According to ωB97X-D3(BJ), gaseous (SiMeCl2)2⁺ (doublet, cation of: 1,1,2,2-tetrachloro-1,2-dimethyldisilane) has a net charge on each CH3 group from Hirshfeld population analysis of 0.09 e, a charge on each silicon atom by Hirshfeld partitioning of 0.39 e, a charge on each chlorine atom by Hirshfeld partitioning of 0.01 e, a Hirshfeld spin population of each CH3 fragment of 0.07, a spin population (Hirshfeld) of each silicon atom of 0.26 and a spin population (Hirshfeld) of each chlorine atom of 0.09.
At the ωB97X-D3(BJ) level, gaseous C5Me5⁻ (singlet, anion of: pentamethylcyclopentadienyl radical) shows a net charge on each CH3 group from Hirshfeld population analysis of -0.06 e and a Hirshfeld charge on each C atom that bears no H of -0.14 e.
According to ωB97X-D3(BJ), gaseous tBuF (name: tert-butyl fluoride) has a net charge on each CH3 group from Hirshfeld population analysis of 0.02 e, a Hirshfeld partial atomic charge on the carbon without a bonded hydrogen neighbour of 0.07 e and a Hirshfeld partial charge on fluorine of -0.14 e.
At the ωB97X-D3(BJ) level, gaseous tmeda (name: tetramethylethylenediamine) shows a net charge on each CH3 group from Hirshfeld population analysis of 0.05 e, a charge on each nitrogen atom by Hirshfeld partitioning of -0.15 e and a net charge on each CH2 group from Hirshfeld population analysis of 0.05 e.